At the DFT-r2SCAN level, an argon interstitial defect (Ar_i) in W (Im-3m, No. 229) (p(Ar) = 1 bar, compound formation neglected) (remark: not checked against measurements; the small cell strains the interstitial, raising its energy) shows a log₁₀ solubility of Ar (Ar/host atomic ratio) at 100 °C of -215.4, a log₁₀ solubility of Ar (Ar/host atomic ratio) at 400 °C of -122.4 and a log₁₀ solubility of Ar (Ar/host atomic ratio) at 800 °C of -79.3.